Simulation summary

- silicon aluminum oxide glass (Al/(Si+Al) = 0.28): r2SCAN+rVV10 (remark: a learned potential made the glass) harmonic heat capacity at 100 K 0.264 J g⁻¹ K⁻¹, harmonic heat capacity at 150 K 0.419 J g⁻¹ K⁻¹, harmonic heat capacity at 200 K 0.549 J g⁻¹ K⁻¹, harmonic heat capacity at 250 K 0.658 J g⁻¹ K⁻¹, harmonic heat capacity at 300 K 0.750 J g⁻¹ K⁻¹, harmonic heat capacity at 400 K 0.888 J g⁻¹ K⁻¹